r2SCAN meta-GGA predicts that AlSiAs (Pmn2_1) has an ε_elec from r2SCAN of 9.47.

r2SCAN meta-GGA predicts that InAl2Sb3 (Imm2) has an ε_elec from r2SCAN of 11.29.

r2SCAN meta-GGA gives ZnBe2Li3As3 (P3m1) an ε_elec from r2SCAN of 8.68.

r2SCAN meta-GGA gives GaZnAsS (R3m) an ε_elec from r2SCAN of 8.03.